1. pyridine adsorbed on Si(111), with one Cl on each top Si atom, coverage 0.87 per nm², intact: r²SCAN+rVV10 total Bader charge summed over the adsorbate atoms, net of nuclear charge 0.02 e, shift in the local vacuum level above the surface upon adsorption -0.04 eV
2. adsorbed SiH3(NiPr2) on a fluorinated α-Al2O3 (0001) surface carrying 15.3 bridging F atoms per nm², coverage 0.73 per nm², intact: r²SCAN+rVV10 total Bader charge summed over the adsorbate atoms, net of nuclear charge 0.03 e, shift in the local vacuum level above the surface upon adsorption 0.33 eV